zinc blende BN / LDA (VWN) (remark: doubtful: it includes the strain energy of another functional's geometry) / energy relative to the P63/mmc phase: -63.75 meV per atom
InS in C2/m / LDA (remark: doubtful: it includes the strain energy of another functional's geometry) / energy relative to the P63/mmc phase: -29.64 meV per atom
rhombohedral graphite (C) in R-3m / LDA / energy relative to the P63/mmc phase: 0.17 meV per atom
zinc blende NbN / LDA (remark: doubtful: it includes the strain energy of another functional's geometry) / energy relative to the P63/mmc phase: 519.1 meV per atom
CuSe in P4/nmm / LDA (remark: doubtful: it includes the strain energy of another functional's geometry) / energy relative to the P63/mmc phase: 11.18 meV per atom